Calculated properties

Crystal	Symmetry	System	Method	Remark	Result	lab value
Zn4Ru2Y3	C2/m, no. 12	-	PBEsol	without LO-TO splitting	ω_max(Γ) 213 cm-1	-
Mn2Cu2TeO6	C2/m, no. 12	-	r2SCAN	not the ground state	mean distance d_avg of the 6 nearest atoms from the Mn site 2.067 Å	-
Ag2SiS3	P2_1/c, no. 14	+3% uniaxial strain along [010], other dimensions held	ωB97X	-	calculated band gap 7.28 eV	-
ZnCd2PbSe4	Cm, no. 8	-0.8% biaxial strain in the (010) plane	MACE-MPA-0 (machine-learned potential)	-	strain energy 0.667 meV per atom; average in-plane stress (tensile positive) -0.436 GPa	-
CuBaO2	P4/nmm, no. 129	-	MS2	-	mean density of states in a window of roughly ±0.2 eV centred on E_F 0.230 states/eV per atom; spin polarization near E_F -95.68 %; maximum site-projected spin moment 0.628 μ_B	-
AlSc4AgSe8	P-42m, no. 111	-1.2% uniaxial strain along [100]	HSE06	-	calculated band gap 2.58 eV	-
ZrN	P6_3/mmc, no. 194	-	LDA	doubtful: it includes the strain energy of another functional's geometry	formation enthalpy -2.26 eV atom⁻¹	ZrN (Fm-3m): formation enthalpy = -365.5 kJ/mol (298 K)
C4Br4S3	P-1	-	DD-RSH-CAM	-	calculated minimum direct band gap 2.957 eV	-